Calculated properties

pristine molybdenum (110) substrate, Pt atom (in C8H13Pt; bonded to 3 C, and to 3 Mo of the surface) of the adsorbed product of the step Pt(MeCp)Me3 → Pt(MeCp)Me2* + Me*, adsorbate coverage of 0.89 per nm² / RPBE ΔSCF on r2SCAN+rVV10 geometries (remark: its lab check passed, but had no case like this; its calibration, in a metal, may not carry over; the product may have lower forms; less sure for a transition metal in a compound) / Fermi-referenced Pt 4f7/2 XPS binding energy calibrated to a single measured peak 72.09 eV